Calculated properties

formula  space group  case  functional  remark  result
Si–O bond cleavage in Si(OSiH₃)₃-OH (a cluster model of SiO₂) by NH₂O⁻ in aqueous solution  -  1 M etchant, 3 more waters treated explicitly, associative channel  PBE0-D3(BJ)/SMD//B3LYP-D4  this method missed its lab check; the change with temperature is unreliable  log10 of the Eyring rate constant per bond (s⁻¹) at 80 °C and 1 M etchant -2.0
hydrolysis of the Si–O bond of Si(CH₃)(OH)₂-OSiH₃ (a low-k organosilicate cluster model) in aqueous solution  -  pure water, 2 explicit water molecules added, via the associative pathway  PBE0-D3(BJ)/SMD//B3LYP-D4  this method missed its lab check; the change with temperature is unreliable  lg(k/s⁻¹) per bond from Eyring theory in pure H2O at 80 °C -5.0; lg(k/s⁻¹) per bond from Eyring theory in pure H2O at 160 °C -3.6
an adatom of Cl on free-standing monolayer WS2 (2H) under 2% biaxial tension  -  -  dielectric-dependent range-separated hybrid r2SCAN  -  q at EF = E_VBM + Eg/2 0.00 e; maximum stable charge state 1 e; lowest accessible stable charge state q -1 e
single palladium adatom supported on monolayer ZrS₂ in the 1T phase  -  -  rev-vdW-DF2  the same calculation in r2SCAN+rVV10 missed its lab check on barriers  adatom migration barrier for hopping in the most favourable direction 0.764 eV
H-terminated Si(111) (one H per surface Si) after addition of 1.7 HF per nm²  -  recoil ejection of Si from the surface, kick along the outward normal to the Si atom and not to its ligands, which has 1 Si-Si, 2 Si-F and 1 Si-H bonds to the surface or its ligands and lies 0.65 Å below the highest atom, 1.15 nm² cell at 0 K  r2SCAN+rVV10 on r2SCAN geometries  the same calculation in r2SCAN missed its lab check on differences between elements' cohesive energies  unrelaxed removal energy of neutral Si (all atoms fixed) 15.43 eV
a-InGaZnO (In:Ga:Zn = 1:4:1)  -  13 O atoms (those within 4 Å of the defect) at an O vacancy holding one H (charge -1; as H on metal; the missing O was bonded to 1 In and 3 Ga; nearest metals Ga at 1.8 Å, Ga at 2.0 Å, In at 2.5 Å, Ga at 2.5 Å and Ga at 3.1 Å)  r2SCAN  not checked against measurements; a learned potential made the glass; metals trap two of the electrons, and in HSE06 such forms are almost never as stable as charge +1; without the cell's charged background, about 0.2 eV higher per unit of positive charge  initial-state contribution to the mean oxygen 1s binding-energy shift from the same atoms in the absence of the defect -0.07 eV
gas-phase ligand exchange Ru(acac)2(CO)2 + SiH(CH3)3 → RuH(acac)(CO)2 + Si(CH3)3(OC(CH3)(CHC(CH3)(O)))  -  acac: acetylacetonate  ωB97M-V//ωB97X-D3(BJ)  not checked against measurements; part of the path wasn't followed, so the barrier may be higher  enthalpic barrier at 298 K from infinitely separated reactants along the singlet reaction path 71.1 kJ/mol
monoclinic hafnium dioxide  No. 14  S_O-Lu_Hf, charge 0, spin 1/2, on the O site with 3 Hf at a mean 2.08 Å, about C1 symmetry, nucleus: S with 2 O at 2.35 to 2.57 Å, 3 Hf at 2.44 to 2.76 Å and 1 Lu at 2.89 Å, part of the defect and with the most spin  HSE06  this charge is never the stable one  quadrupole coupling constant (QCC) eQV_zz/h for sulfur-33 -31.6 MHz; quadrupolar asymmetry parameter ηQ 0.14; spin-up minus spin-down electron count in the atom's Voronoi cell 0.560 electrons; Ns↑ − Ns↓ in the atom's PAW sphere 0.014 electrons; l = 1 component of the spin population in the atom's PAW sphere 0.369 electrons; d contribution to the site's PAW-sphere spin magnetisation 0.004 electrons
Ta2N  P-31m  Sc on Ta's site  optB86b-vdW on r2SCAN geometries  not checked against measurements  defect formation energy of dissolved Sc, chemical potentials fixed by bulk Sc and bulk Ta -0.88 eV
asymmetric Σ75 boundary between bcc Mo grains with (3 4̄ 0) and (2 1̄1 10) boundary planes, misorientation 52.2°, with an interstitial S atom  -  MLFF-screened site, rank 49 out of 93 counting from the most stable, areal solute concentration 0.67 atoms/nm²  PBEsol  not checked against measurements  impurity segregation energy from the most stable site in the molybdenum bulk (negative if the impurity is bound) -0.56 eV
β-Ga2O3  C2/m  Au on Ga's site, octahedral Ga site, neutral, 1e20 defects/cm³  HSE06 (partly with r2SCAN force constants) + T-matrix and Boltzmann transport  the same calculation in r2SCAN missed its lab check  average inverse relaxation time for phonon-defect scattering at 1.5 THz 3.2 ns⁻¹; average inverse relaxation time for phonon-defect scattering at 2 THz 14 ns⁻¹; average inverse relaxation time for phonon-defect scattering at 3 THz 89 ns⁻¹; average inverse relaxation time for phonon-defect scattering at 4 THz 84 ns⁻¹; average inverse relaxation time for phonon-defect scattering at 6 THz 73 ns⁻¹
near-interface V_O–N defect in the m-HfO₂(001)/a-SiO₂ stack  -  a-SiO₂ side of interface 1, d = 0.6 Å  HSE06  one site in one model  net spin moment of the cell at charge +3 0.00 μ_B; shortest bond length of the N atom, to O, charge state +3 1.398 Å; IAO partial charge on N (charge state +3) -0.16 e